DFT results

compound; symmetry; system; functional; A_iso(¹³C) [MHz]; dipolar part of the ¹³C hyperfine interaction, (A∥ − A_iso)/2 [MHz]; ∫(ρ↑ − ρ↓) dV over the atom's Voronoi cell [electrons]
4H-SiC; P63mc; B on C's site next to Cl on C's site, 4H polytype, charge -1, spin 1/2, on the hexagonal site of C and the quasi-cubic site of C, about C1 symmetry, nucleus: C with 4 Si at 1.83 to 1.90 Å, 1.83 Å from the atom with the most spin; PBEsol on HSE06 geometries; 21.8; 2.23; 0.034